FePtNi4 (P2/m, #10); HSE; electronic DOS in a window of about ±0.4 eV centered on the Fermi energy: 0.322 states/eV per atom; spin polarisation in the vicinity of the Fermi level: -40.28 %; maximum site-projected spin moment: 3.581 Bohr magnetons